Calculated properties

## SiGe8C in Cm, #8
DFT (PBEsol) results
density of states within about 0.4 eV of the Fermi level: 0.095 states/eV per atom

## Y3MoC3 in Cmcm, #63, neutral antisite yttrium on the molybdenum sublattice (YMo), 28-atom simulation cell, with respect to the elemental phases
DFT (PBEsol) results
formation energy: 2.44 eV

## HfZrSbAs in P-6m2
r2SCAN meta-GGA results
lattice constant a: 3.921 Å
lattice constant c: 13.24 Å
density: 8.787 g/cm³
mean distance to the nearest neighbour: 2.738 Å
shortest distance between two atoms: 2.658 Å

## Ti4FeNi in Cmmm, #65, (010) surface plane, 14.3 Å thick film
HSE06 hybrid DFT results
remark: doubtful: it includes the strain energy of another functional's geometry
surface energy: 1.61 J/m2

## AgInP2Se6 in P-31c, sheet, 1 layer
HISS results
ionization energy: 6.36 eV

## Sr2AgGa in P2_1/m, #11, sodium-on-strontium substitution (NaSr) (next to 4 Ag and 3 Ga), on 1 of 16 sublattice sites
DFT (PBEsol) results
substitution energy: 0.71 eV

## Pt4AuZn10 in C2/m, #12, neutral antisite gold on the platinum sublattice (AuPt) (site 2 of 2), 45-atom simulation cell
SG4 results
density of states within about 0.4 eV of the Fermi level: 0.331 states/eV per atom

## Fe4Pt2Pd3 in C2/m, #12, (001) surface plane, 15.3 Å thick film
r2SCAN+rVV10 results
work function: 4.34 eV

## BeZnS2, slab cut parallel to the (010) plane, parent-cubic {110} orientation, with a thickness of about 7 Å
HSEsol results
ionization energy: 7.00 eV

## In2AlAs3 in Cmc2_1, #36, (110) surface plane, 4.1 Å thick film
optB88-vdW results
remark: doubtful: it includes the strain energy of another functional's geometry
surface energy: 0.54 J/m2

## Sc4AsSe4 in I4/m, (110) surface, 18.0 Å film
GAM results
work function: 3.77 eV

## PdAl3 in Pnma, Ge substituting for Al (9-fold site), 1 in 24
SOGGA11 results
density of states within about 0.4 eV of the Fermi level: 0.260 states/eV per atom